1. Al2GeSiO7 [No. 8], (010)-oriented surface, 7.8 Å thick film: r2SCAN+D3(BJ)-ATM E_vac − E_CBM 4.0 eV
2. Cs2AgBiBr6 [No. 225], cadmium on the silver site, 1 of 4 replaced: GGA-PBEsol (remark: doubtful: the moment doesn't fit the electron count, so bands are partly filled on this k-mesh) net spin magnetization integrated over the cell 0.621 Bohr magnetons, maximum spin magnetic moment on a single atom 0.060 Bohr magnetons